At the PBE+D3(BJ) level, SiSeS (Ima2) shows an energy relative to the composition-weighted average of SiSe2 and SiS2 in their C2/c forms of 4.352 meV atom⁻¹.
According to DFT (LDA), Si2Se3S (P1) (remark: doubtful: it includes the strain energy of another functional's geometry) has an energy relative to the composition-weighted average of SiSe2 and SiS2 in their C2/c forms of 4.116 meV atom⁻¹.